Calculated properties

tetragonal YRh$_{2}$GaGe (space group P4/nmm, No. 129), on the lattice of YRh2GaSi by MVS → density of states N(E) averaged over approximately E$_{F}$ ± 0.2 eV 0.583 states/eV per atom
rhombohedral HfTaC$_{2}$ (space group R$\bar{3}$m, No. 166), -3% biaxial strain in the (10-10) plane, other dimensions held by PBEsol → density of states N(E) averaged over approximately E$_{F}$ ± 0.2 eV 0.260 states/eV per atom, average band velocity magnitude at E$_{F}$ 7.603 10⁵ m/s, strain-induced change in total energy 52.09 meV per atom, average in-plane normal stress (+ tensile, − compressive) -25.80 GPa
trigonal Ta$_{3}$MoN$_{2}$ (space group P3m1, No. 156), +1.5% biaxial strain in the (0001) plane by PBEsol → density of states N(E) averaged over approximately E$_{F}$ ± 0.2 eV 0.492 states/eV per atom, strain-induced change in total energy 6.044 meV per atom, average in-plane normal stress (+ tensile, − compressive) 5.167 GPa
rhombohedral MgVCl$_{6}$ (space group R$\bar{3}$, No. 148) by PBEsol → density of states N(E) averaged over approximately E$_{F}$ ± 0.2 eV 0.661 states/eV per atom, spin polarization near E$_{F}$ 100 %, largest atomic spin magnetic moment 1.069 μ_B
tetragonal MoNi$_{4}$ (space group I4/m, No. 87), -1% biaxial strain in the (110) plane by PBEsol → density of states N(E) averaged over approximately E$_{F}$ ± 0.2 eV 0.997 states/eV per atom, strain-induced change in total energy 2.739 meV per atom, average in-plane normal stress (+ tensile, − compressive) -3.859 GPa
LaRuSn (space group P4/nmm) by r2SCAN+rVV10 → density of states N(E) averaged over approximately E$_{F}$ ± 0.2 eV 0.937 states/eV per atom
hexagonal NbRh$_{3}$ (space group P6$_{3}$/mmc, No. 194) by r²SCAN → density of states N(E) averaged over approximately E$_{F}$ ± 0.2 eV 0.621 states/eV per atom
MgWMn2B4 (space group Pmmm) by WC → density of states N(E) averaged over approximately E$_{F}$ ± 0.2 eV 0.520 states/eV per atom
cubic Re$_{3}$Si (space group Fm$\bar{3}$m, No. 225), on the lattice of Ti3Si by HSE06 → density of states N(E) averaged over approximately E$_{F}$ ± 0.2 eV 0.647 states/eV per atom
monoclinic La$_{5}$Sn$_{4}$ (space group C2/m, No. 12) by HISS → density of states N(E) averaged over approximately E$_{F}$ ± 0.2 eV 0.507 states/eV per atom
rhombohedral Pt$_{2}$S$_{3}$ (platinum sesquisulfide) (space group R$\bar{3}$m, No. 166), at 1.5 GPa by r2SCAN+D3(BJ) → density of states N(E) averaged over approximately E$_{F}$ ± 0.2 eV 0.212 states/eV per atom
tetragonal YPt$_{2}$Ge$_{2}$ (space group P4/nmm, No. 129), at 6 GPa by PBEsol → density of states N(E) averaged over approximately E$_{F}$ ± 0.2 eV 0.485 states/eV per atom